Compound  Symmetry  Method  Result
tetragonal Ti5RhPt4 intermetallic  P4/mmm, no. 123  r²SCAN  E_form -0.94 eV/atom
orthorhombic thorium silver carbide (Th3AgC)  Cmcm, no. 63  r²SCAN  mean atoms-in-molecules (AIM) charge on Th 1.19 e; mean atoms-in-molecules (AIM) charge on Ag -1.48 e; mean atoms-in-molecules (AIM) charge on C -2.10 e
tetragonal calcium gold germanide (Ca5Au4Ge)  P4/mmm, no. 123  r²SCAN  V/N 23.5 A^3/atom
monoclinic C6H6AgN3O4  P21/c, no. 14  r2SCAN+rVV10  avg. Bader vol. (Ag) 22.2 Å3; avg. Bader vol. (C) 7.1 Å3; avg. Bader vol. (O) 16.0 Å3; avg. Bader vol. (N) 12.8 Å3; avg. Bader vol. (H) 4.6 Å3
Sc2V2O7  Fd-3m  r2SCAN+U shifted to the HSE06 gap  α_direct at λ = 589 nm 0.00 per μm; theoretical maximum power conversion efficiency of a 0.5 μm thick solar cell from direct absorption 6.1 %
monoclinic thallium strontium protactinium bromide (Tl2SrPaBr8)  P2/m, no. 10  r2SCAN+rVV10  Tl 6s orbital occupancy per atom 2.0; occupied Tl 6s band centre relative to the VBM -4.66 eV; Tl 6p orbital occupancy per atom 0.8; Pa 6d orbital occupancy per atom 2.2; Pa 5f orbital occupancy per atom 1.8; occupied Pa 5f band centre relative to the VBM -1.26 eV
orthorhombic RhCuZn4 intermetallic  Cmcm, no. 63  r²SCAN  N(EF) 0.36 per eV per atom
triclinic C22H16AgN2O8S8  P-1, no. 2  r2SCAN+rVV10  shortest C–H bond length 1.09 Å; shortest C–N bond length 1.16 Å; shortest C–O bond length 1.34 Å; distance between nearest carbon atoms 1.35 Å; shortest C–S bond length 1.74 Å; shortest Ag–C bond length 2.03 Å
monoclinic Ag4In2Al intermetallic  Cm, no. 8  r²SCAN  mean atoms-in-molecules (AIM) charge on Ag -0.33 e; mean atoms-in-molecules (AIM) charge on In 0.17 e; mean atoms-in-molecules (AIM) charge on Al 0.97 e
cubic FeRuIrAl intermetallic  F-43m, no. 216  r²SCAN  bare Drude plasma energy 4.71 eV; lowest plasmon excitation energy 20.53 eV; solar energy absorption of an opaque layer 46 %; VLT (10 nm film) 15 %; average interband ε₂ between 800 and 2500 nm 15
orthorhombic Sc2HfAl3 intermetallic  Imma, no. 74  r²SCAN  3d-projected local density of states at the Fermi level per eV per scandium atom 0.97; 5d-projected local density of states at the Fermi level per eV per hafnium atom 0.96; 3p-projected local density of states at the Fermi level per eV per aluminum atom 0.25
Sc4HfPd5  P4/mmm  r²SCAN  real part of the relative permittivity at 633 nm -5.3; imaginary permittivity ε″ at 633 nm 5.9
Mg2HfRh4Sn  P4/mmm  r²SCAN  shortest Hf–Rh bond length 2.73 Å; shortest Mg–Rh bond length 2.73 Å; shortest Rh–Sn bond length 2.73 Å
CaIr2Ga5  Immm  r²SCAN  V/N 17.9 A^3/atom
orthorhombic BaTi3Bi4 intermetallic  Fmmm, no. 69  r2SCAN+rVV10  5d-projected local density of states at the Fermi level per eV per barium atom 0.10; 3d-projected local density of states at the Fermi level per eV per titanium atom 0.66; 6s-projected local density of states at the Fermi level per eV per bismuth atom 0.004; 6p-projected local density of states at the Fermi level per eV per bismuth atom 0.12
tetragonal strontium iron tin oxide (Sr2FeSnO6)  P4/mmm, no. 123  r2SCAN+U  unsigned on-site spin magnetic moment (Fe, w/ SOC) 3.55 Bohr magnetons; total spin moment (SOC included) 4.00 μB per formula unit